First-principles data

MACE-MPA-0 (machine-learned potential) gives BaSr2Al2SnO9 (space group P-3m1) a polycrystalline shear modulus in the Voigt-Reuss-Hill approximation of 71.34 GPa, a VRH-averaged elastic modulus E of 184.4 GPa, an elastic constant C11 of 246.5 GPa, an elastic constant C12 of 102.1 GPa, an elastic constant C13 of 97.76 GPa and an elastic constant C33 of 242.9 GPa.
TASK gives the (11-20) surface of CsAcSSe (space group R3m) (6.7 Å film) a VBM depth below vacuum of 3.77 eV.
SOGGA11 gives a neutral vacancy on the palladium sublattice (V_Pd) in AgCa2Pd3 (space group No. 194) (36-atom supercell) a mean density of states in a window of roughly ±0.4 eV centred on EF of 0.412 states/eV per atom.
r2SCAN meta-GGA predicts that the (010) surface of Sc6PtSe5 (space group C2/m) (11.5 Å film) has a VBM depth below vacuum of 2.99 eV.
DFT-LDA gives SnV4W (space group No. 65) a mean density of states in a window of roughly ±0.4 eV centred on EF of 0.956 states/eV per atom.
HSEsol gives the (10-10) surface of EuHgPb (space group P63mc) (4.3 Å film) a spin polarization near the Fermi level of 21.60 % and a maximum spin magnetic moment on a single atom of 7.056 Bohr magnetons.
DFT (PBEsol) predicts that neutral titanium on the strontium site (Ti_Sr) in cubic strontium titanium oxide (vs. pure elements, 40 atoms/cell) (remark: doubtful: the cell's symmetry or starting geometry may have kept it from a lower structure) has a defect formation energy of 5.03 eV.
DFT-LDA predicts that a (010)-oriented surface of Al3CoCuRh (space group No. 38) (6.2 Å slab) has a mean density of states in a window of roughly ±0.2 eV centred on EF of 0.425 states/eV per atom.
DFT (PBEsol) predicts that tin on the gallium site (Sn_Ga) (site 1 of 2) in As7Ga2In5 (space group No. 8) (1-in-6 replacement) (remark: doubtful) has a substitutional energy of 0.54 eV.
DFT (PBEsol) gives CrHfN (space group No. 129) a mean density of states in a window of roughly ±0.2 eV centred on EF of 0.529 states/eV per atom.
r2SCAN meta-GGA predicts that a neutral vacancy on the tellurium sublattice (V_Te) (5-fold site) in Nb2Te3 (space group No. 11) (30-atom simulation cell, Te-rich chemical potentials) has a defect formation energy of 2.85 eV.
HSE06 hybrid DFT gives chlorine on the sulfur site (Cl_S) in SSe2TeZn4 (space group No. 8) (1-in-4 replacement) a calculated largest gap near EF of 1.978 eV and a calculated HOMO-LUMO gap of 0.000 eV.
HSE06 hybrid DFT predicts that the (11-20) surface of LaYAsSb (space group R3m) (4.3 Å film) has a calculated minimum direct band gap of 1.517 eV.
As measured, bulk AuZn (CsCl type, Pm-3m) has a band gap of 0 eV (a metal, no gap). HSE06 hybrid DFT predicts that a (001)-oriented surface of AuZn (space group No. 198) (10.0 Å slab) has a calculated electronic band gap of 0.00 eV.
rVV10 predicts that Cl substituting for Se (next to 1 Ir and 2 Sn) in IrSnSe4 (space group C2/m) (1 in 24) has a mean density of states in a window of roughly ±0.4 eV centred on EF of 0.583 states/eV per atom.
DFT (PBEsol) gives the neutral tungsten self-interstitial (W_i) in hP16-tungsten triboride (48-atom simulation cell, B-rich chemical potentials) a defect formation energy of 2.26 eV.